Q: What does PBEsol + a Boltzmann-Landauer line model give for a polycrystalline copper line, fcc, with a 1 nm non-conducting liner (trench twice as deep as wide, 295 K, diffuse walls, grain length three times the conductor's width) (remark: not checked against measurements; some of the line model's inputs missed their lab checks; the grain boundaries' resistance may not be converged; the grain boundaries' resistance may depend on the cell)?
A: The resistance per length (12 nm wide trench) is 293 Ω/μm.

Q: What does PBEsol + a Boltzmann-Landauer line model give for a polycrystalline L12 Al3Sc interconnect line with no liner (trench depth = 2 × width, 295 K, diffuse wall scattering, grains as long as the line is wide) (remark: not checked against measurements; some of the line model's inputs missed their lab checks; the grain boundaries' resistance may depend on the cell)?
A: The resistance per length (8 nm wide trench) is 3200 Ω/μm, the resistance per length (10 nm wide trench) is 1700 Ω/μm, the resistance per length (15 nm wide trench) is 548 Ω/μm, the resistance per length (20 nm wide trench) is 250 Ω/μm and the resistance per length (50 nm wide trench) is 23.2 Ω/μm.

Q: What does PBEsol + SOC + a Boltzmann-Landauer line model give for a polycrystalline bcc W interconnect line with a 1 nm nonconducting liner (trench twice as deep as wide, 295 K, diffuse walls, grain length three times the conductor's width) (remark: not checked against measurements; some of the line model's inputs missed their lab checks)?
A: The resistance per length (12 nm wide trench) is 748 Ω/μm.

Q: What does LAK + a Boltzmann-Landauer line model give for a polycrystalline fcc Ag interconnect line with a 1 nm nonconducting liner (trench twice as deep as wide, 295 K, diffuse walls, grains as long as the conductor is wide) (remark: not checked against measurements; some of the line model's inputs missed their lab checks; the grain boundaries' resistance may not be converged; the grain boundaries' resistance may depend on the cell)?
A: The resistance per length (8 nm wide trench) is 1650 Ω/μm, the resistance per length (10 nm wide trench) is 777 Ω/μm, the resistance per length (15 nm wide trench) is 217 Ω/μm, the resistance per length (20 nm wide trench) is 92.9 Ω/μm, the resistance per length (50 nm wide trench) is 7.79 Ω/μm and the resistance per length (12 nm wide trench) is 433 Ω/μm.

Task: estimate the PBEsol + a Boltzmann-Landauer line model result for a polycrystalline fcc Ir interconnect line with a 2 nm nonconducting liner (trench twice as deep as wide, 295 K, diffuse walls, grains as long as the conductor is wide) (remark: not checked against measurements; some of the line model's inputs missed their lab checks).
Answer: resistance per length (10 nm wide trench) 1670 Ω/μm, resistance per length (15 nm wide trench) 385 Ω/μm, resistance per length (20 nm wide trench) 156 Ω/μm and resistance per length (50 nm wide trench) 13.4 Ω/μm

Q: What does r²SCAN + a Boltzmann-Landauer line model give for a polycrystalline CsCl-prototype RhAl wire with a 2-nm nonconductive liner (trench depth = 2 × width, 295 K, diffuse wall scattering, grains as long as the line is wide) (remark: not checked against measurements; some of the line model's inputs missed their lab checks; the grain boundaries' resistance may not be converged)?
A: The resistance per length (10 nm wide trench) is 8630 Ω/μm, the resistance per length (15 nm wide trench) is 1750 Ω/μm, the resistance per length (20 nm wide trench) is 636 Ω/μm and the resistance per length (50 nm wide trench) is 36.4 Ω/μm.

Task: estimate the LAK + a Boltzmann-Landauer line model result for a polycrystalline θ-CuAl2 interconnect line with a 2 nm nonconducting liner (trench depth = 2 × width, 295 K, diffuse wall scattering, grains as long as the line is wide) (remark: not checked against measurements; some of the line model's inputs missed their lab checks; the grain boundaries' resistance may not be converged).
Answer: resistance per length (10 nm wide trench) 2790 Ω/μm, resistance per length (15 nm wide trench) 626 Ω/μm, resistance per length (20 nm wide trench) 248 Ω/μm and resistance per length (50 nm wide trench) 19.9 Ω/μm

Task: estimate the PBEsol + SOC + a Boltzmann-Landauer line model result for a polycrystalline fcc Au interconnect line with a 1 nm nonconducting liner (trench twice as deep as wide, 295 K, diffuse walls, no grain boundaries) (remark: not checked against measurements; some of the line model's inputs missed their lab checks).
Answer: resistance per length (12 nm wide trench) 371 Ω/μm

Task: estimate the PBEsol + SOC + a Boltzmann-Landauer line model result for a polycrystalline C11b WSi2 interconnect line with a 0.5 nm nonconducting liner (trench depth = 2 × width, 295 K, diffuse wall scattering, grains as long as the line is wide) (remark: not checked against measurements; some of the line model's inputs missed their lab checks; the grain boundaries' resistance may depend on the cell; the grain boundaries' resistance may not be converged; another form of a grain boundary would change it).
Answer: resistance per length (8 nm wide trench) 28300 Ω/μm, resistance per length (10 nm wide trench) 13800 Ω/μm, resistance per length (15 nm wide trench) 3870 Ω/μm, resistance per length (20 nm wide trench) 1610 Ω/μm and resistance per length (50 nm wide trench) 110 Ω/μm

Q: What does PBEsol + a Boltzmann-Landauer line model give for a polycrystalline C11b MoSi2 interconnect line with no liner (trench depth = 2 × width, 295 K, diffuse wall scattering, grains as long as the line is wide) (remark: not checked against measurements; some of the line model's inputs missed their lab checks; the grain boundaries' resistance may depend on the cell; the grain boundaries' resistance may not be converged)?
A: The resistance per length (8 nm wide trench) is 29300 Ω/μm, the resistance per length (10 nm wide trench) is 15200 Ω/μm, the resistance per length (15 nm wide trench) is 4610 Ω/μm, the resistance per length (20 nm wide trench) is 1990 Ω/μm and the resistance per length (50 nm wide trench) is 145 Ω/μm.

Q: What does LAK + a Boltzmann-Landauer line model give for a polycrystalline CsCl-type NiAl interconnect line with a 1 nm nonconducting liner (trench twice as deep as wide, 295 K, diffuse walls, grain length a third of the conductor's width) (remark: not checked against measurements; some of the line model's inputs missed their lab checks; the grain boundaries' resistance may not be converged; the grain boundaries' resistance may depend on the cell)?
A: The resistance per length (12 nm wide trench) is 1550 Ω/μm.